DFT results

hexagonal niobium diboride (space group P6/mmm, #191), interstitial rhodium / DFT (r2SCAN) (remark: not checked against measurements; the ideal crystal is unstable in this method; it pushes an atom of B off its site) / solution energy (against bulk Rh): 5.87 eV
cubic tungsten mononitride (space group Pm-3m, #221), Cl trapped at a vacancy of N, Cl adjacent to 4 W and 8 N, including the cost of creating the vacancy, HCl as Cl source with H2 as by-product, elemental reservoir for the removed N / DFT (r2SCAN) (remark: not checked against measurements) / solution energy (without zero-point energy): 3.93 eV / solution energy (with zero-point energy): 3.95 eV
cubic niobium monocarbide (space group Fm-3m, #225), interstitial fluorine, energetically most favorable site, F supplied by HF precursor, H2 given off / RPBE on rescaled r2SCAN geometries (remark: not checked against measurements; the defect's cell may have distorted, which slightly raises its energy) / solution energy (without zero-point energy): 4.46 eV / solution energy (with zero-point energy from r2SCAN): 4.40 eV
an extra La atom in amorphous Al3O3N, charge +3, Fermi level at mid-gap, mean over cells' lowest sites / DFT (r2SCAN) (remark: not checked against measurements; a learned potential made the glass) / solution energy (against bulk La): -1.94 eV / solution energy (against a free La atom): -5.87 eV
orthorhombic titanium disilicide (space group Fddd, #70), rhenium substitutional on titanium, rich limits from the elemental reference phases or the onset of spontaneous vacancy formation, neglecting secondary compound phases / DFT (r2SCAN) (remark: not checked against measurements) / solution energy (Ti-rich, Re from bulk Re): 0.42 eV / solution energy (Si-rich, Re from bulk Re): -1.16 eV
cubic tantalum metal (space group Im-3m, #229), substitutional iron / RPBE on r2SCAN geometries (remark: not checked against measurements) / solution energy (against bulk Fe): 0.11 eV
cubic purple gold (space group Fm-3m, #225), potassium substitutional on gold, rich limits from the elemental reference phases or the onset of spontaneous vacancy formation, neglecting secondary compound phases / PBEsol on r2SCAN geometries (remark: not checked against measurements) / solution energy (Au-rich, K from bulk K): 5.29 eV / solution energy (Al-rich, K from bulk K): 3.93 eV
ruthenium interstitial in amorphous Y2O3, charge q = +2, EF − E_VBM = Eg/2, mean of the per-cell minimum-energy sites / PBEsol on r2SCAN geometries (remark: not checked against measurements; a learned potential made the glass; the glass settled further in some cells) / solution energy (against bulk Ru): 2.61 eV / solution energy (against a free Ru atom): -5.16 eV
iridium interstitial in amorphous GeSe, charge q = +3, EF − E_VBM = Eg/2, mean of the per-cell minimum-energy sites / HSE06 on r2SCAN geometries (remark: not checked against measurements; a learned potential made the glass) / solution energy (against a free Ir atom): -6.65 eV
tetragonal Ta4N3 (space group I4/mmm, #139), cadmium substitutional on nitrogen, ordered-vacancy NaCl-type structure, most stable of the symmetry-inequivalent sites / optB86b-vdW on r2SCAN geometries (remark: not checked against measurements) / solution energy (against bulk Cd and N2): 9.87 eV
titanium interstitial in amorphous Ga2O3, charge q = +4, EF − E_VBM = Eg/2, mean of the per-cell minimum-energy sites / r2SCAN+rVV10 on r2SCAN geometries (remark: not checked against measurements; a learned potential made the glass) / solution energy (against bulk Ti): -7.04 eV / solution energy (against a free Ti atom): -11.91 eV
trigonal Ni2Al3 (space group P-3m1, #164), osmium substitutional on nickel / optB86b-vdW on r2SCAN geometries (remark: not checked against measurements) / solution energy (against bulk Os and bulk Ni): 1.05 eV
tetragonal titanium trialuminide (space group I4/mmm, #139), Ar trapped at a vacancy of Al, vacancy-trapped Ar, energetically preferred among inequivalent Al sites, 4 Ti and 8 Al nearest neighbours, vacancy creation counted, relative to Ar gas, extracted Al to the pure element / PBEsol on rescaled r2SCAN geometries (remark: not checked against measurements) / solution energy (without zero-point energy): 5.82 eV / solution energy (with zero-point energy from r2SCAN): 5.86 eV
hexagonal Ta2AlC (space group P6_3/mmc, #194), sodium substitutional on tantalum / RPBE on r2SCAN geometries (remark: not checked against measurements) / solution energy (against bulk Na and bulk Ta): 3.05 eV
trigonal ditantalum nitride (space group P-31m, #162), sodium substitutional on tantalum, rich limits from the elemental reference phases or the onset of spontaneous vacancy formation, neglecting secondary compound phases / optB86b-vdW on r2SCAN geometries (remark: not checked against measurements) / solution energy (Ta-rich, Na from bulk Na): 2.41 eV / solution energy (N-rich, Na from bulk Na): 0.86 eV
one Y interstitial in hydrogenated amorphous silicon carbide, a-SiC:H, at 42% H, charge q = +1, EF − E_VBM = Eg/2, mean of the per-cell minimum-energy sites / DFT (r2SCAN) (remark: not checked against measurements; the glass is a bond-switching model) / solution energy (against bulk Y): 0.44 eV / solution energy (against a free Y atom): -3.67 eV
orthorhombic dinickel silicide (space group Pnma, #62), rhodium substitutional on nickel, lowest-energy inequivalent site / RPBE on r2SCAN geometries (remark: not checked against measurements) / solution energy (against bulk Rh and bulk Ni): -0.39 eV
hexagonal hafnium (space group P6_3/mmc, #194), substitutional magnesium / DFT (r2SCAN) (remark: not checked against measurements) / solution energy (against bulk Mg): 0.29 eV
tetragonal copper dialuminide (space group I4/mcm, #140), osmium substitutional on copper, rich limits from the elemental reference phases or the onset of spontaneous vacancy formation, neglecting secondary compound phases / RPBE on r2SCAN geometries (remark: not checked against measurements) / solution energy (Cu-rich, Os from bulk Os): -0.43 eV / solution energy (Al-rich, Os from bulk Os): -0.89 eV
amorphous GeO2, one He atom, at one cell's lowest site, centred 3.26 Å from the nearest atom of the undisturbed glass, closest contact He to O 3.26 Å / rev-vdW-DF2 on r2SCAN+rVV10 geometries (remark: not checked against measurements; a learned potential made the glass) / solution energy (from the free gas, negative if bound): -0.06 eV
hexagonal hafnium diboride (space group P6/mmm, #191), zinc substitutional on boron, rich limits from the elemental reference phases or the onset of spontaneous vacancy formation, neglecting secondary compound phases / DFT (r2SCAN) (remark: not checked against measurements; may not be converged with the cell's size) / solution energy (Hf-rich, Zn from bulk Zn): 1.45 eV / solution energy (B-rich, Zn from bulk Zn): 3.05 eV
glassy Hf2Si2O5N2, one N2 molecule, most favorable site in one cell, center to nearest glass atom 2.39 Å before insertion, shortest contact after insertion 2.45 Å for N–Hf / r2SCAN on r2SCAN+rVV10 geometries (remark: not checked against measurements; a learned potential made the glass) / solution energy (from the free gas, negative if bound): 0.33 eV
TiAl (space group P4/mmm), Ar trapped at a vacancy of Ti, Ar next to 4 Ti and 8 Al, including the vacancy's formation, Ar taken from Ar gas, removed Ti referred to the pure element / DFT (r2SCAN) (remark: not checked against measurements; run without spin, though r2SCAN would give the crystal moments) / solution energy (without zero-point energy): 6.40 eV / solution energy (with zero-point energy): 6.42 eV
cubic zirconium monocarbide (space group Fm-3m, #225), B trapped at a vacancy of Zr, B with 4 C neighbours, host C displaced off lattice sites, vacancy formation included, B from B2H6 releasing H2, removed Zr referenced to the pure element / RPBE on rescaled r2SCAN geometries (remark: not checked against measurements) / solution energy (without zero-point energy): 6.04 eV / solution energy (with zero-point energy from r2SCAN): 5.70 eV